Computed values

We ran r2SCAN+rVV10 on Ba2RhIrGe2 (P-4m2) and found that its per-atom electron population of the occupied Ba(5p) states is 6.0, its occupied Ba 5p band center relative to the Fermi level is -14.13 eV, its per-atom electron population of the occupied Rh(4d) states is 8.4, its occupied Rh 4d band center relative to the Fermi level is -2.86 eV, its per-atom electron population of the occupied Ir(5d) states is 8.2 and its occupied Ir 5d band center relative to the Fermi level is -3.08 eV.
When Na2CdTiF8 (Cmmm) is calculated with DFT-r2SCAN, the per-atom electron population of the occupied Cd(4d) states is 9.9, the occupied Cd 4d band centre relative to the VBM is -5.15 eV, the per-atom electron population of the occupied Ti(3d) states is 1.7, the occupied Ti 3d band centre relative to the VBM is -3.79 eV, the per-atom electron population of the occupied F(2p) states is 5.6 and the occupied F 2p band centre relative to the VBM is -2.23 eV.